{"formula": "pristine Co(0001)", "case": "surface Co atom (bonded to 9 Co, and to C of the adsorbate; 0.1 Å above the adsorbate-free surface's top heavy atom; one of 2 alike) beside reacted CoCp2 (split into C10H8Co (on Co) and 2 × H (on Co)), coverage 1.19 per nm²", "xc": "PBEsol ΔSCF on r2SCAN+rVV10 geometries", "remark": "its lab check passed, but had no case like this; other products may be lower; about the mean of a spin-split line", "core-level Co 2p3/2 binding-energy shift (relative to the substrate's own line) [eV]": -0.01}
{"formula": "bare CoSi2(111) slab whose topmost trilayer is Si–Co–Si", "case": "surface Co atom (bonded to 7 Si, and to B of the adsorbate; 0.5 Å below the adsorbate-free surface's top heavy atom) beside reacted BCl3 (split into BCl2 (on Co and Si) and Cl (on Co and Si)), coverage 0.91 per nm²", "xc": "r2SCAN ΔSCF on r2SCAN+rVV10 geometries", "remark": "its lab check passed, but had no case like this; other products may be lower", "core-level Co 2p3/2 binding-energy shift (relative to the substrate's own line) [eV]": 0.31, "initial-state part of the Co 2p3/2 shift (relative to the substrate's own line) [eV]": 0.36, "final-state (screening) part of the Co 2p3/2 shift (relative to the substrate's own line) [eV]": -0.05}